{"formula": "H-capped Si(111) surface, one H per top-layer Si atom", "case": "reaction Si-H* + MoO2Cl2 → Si-MoO2Cl* + HCl (ligand exchange on a hydrogen-ended surface), 1.15 nm² cell", "xc": "r2SCAN+rVV10", "H-Cl distance at the transition state (a bond that the reaction forms) [Å]": 1.44, "Mo-Si distance at the transition state (a bond that the reaction forms) [Å]": 2.77, "Si-H distance at the transition state (a bond that the reaction breaks) [Å]": 2.03, "Mo-Cl distance at the transition state (a bond that the reaction breaks) [Å]": 2.64, "lower bound on the transition state's imaginary frequency [cm-1]": 312}
{"formula": "α-cristobalite SiO2(101) with 4.9 single silanols per nm²", "case": "reaction Ta-O-H* + HfCl4 → Ta-O-HfCl3* + HCl (next cycle's ligand exchange; following O-H* + TaCl5 → O-TaCl4* + HCl and then O-TaCl4* + H2O → O-TaCl3(OH)* + HCl and then O-TaCl3(OH)* + H2O → O-TaCl2(OH)2* + HCl and then O-TaCl2(OH)2* + H2O → O-TaCl(OH)3* + HCl and then O-TaCl(OH)3* + H2O → O-Ta(OH)4* + HCl; the grafted Ta is bonded to one O and one OH of the surface), 1.63 nm² cell", "xc": "r2SCAN+rVV10", "H-Cl distance at the transition state (a bond that the reaction forms) [Å]": 1.43, "Hf-O distance at the transition state (a bond that the reaction forms) [Å]": 2.17, "O-H distance at the transition state (a bond that the reaction breaks) [Å]": 1.39, "Hf-Cl distance at the transition state (a bond that the reaction breaks) [Å]": 2.77, "lower bound on the transition state's imaginary frequency [cm-1]": 415}
{"formula": "β-Ga2O3(010), hydroxylated, terminal OH 5.8 nm⁻², bridging OH 5.8 nm⁻²", "case": "reaction O-H* + MoO2Cl2 → O-MoO2Cl* + HCl (first ligand exchange), 1.37 nm² cell", "xc": "r2SCAN+rVV10", "H-Cl distance at the transition state (a bond that the reaction forms) [Å]": 1.62, "Mo-O distance at the transition state (a bond that the reaction forms) [Å]": 1.93, "O-H distance at the transition state (a bond that the reaction breaks) [Å]": 1.14, "Mo-Cl distance at the transition state (a bond that the reaction breaks) [Å]": 3.00, "lower bound on the transition state's imaginary frequency [cm-1]": 212}
{"formula": "TiN(111), with a full layer of O in the places of the next N, and H on one O in three", "case": "reaction O-H* + HfCl4 → O-HfCl3* + HCl (first ligand exchange), 0.93 nm² cell", "xc": "r2SCAN+rVV10", "H-Cl distance at the transition state (a bond that the reaction forms) [Å]": 1.35, "Hf-O distance at the transition state (a bond that the reaction forms) [Å]": 2.92, "O-H distance at the transition state (a bond that the reaction breaks) [Å]": 1.56, "Hf-Cl distance at the transition state (a bond that the reaction breaks) [Å]": 2.79, "lower bound on the transition state's imaginary frequency [cm-1]": 110}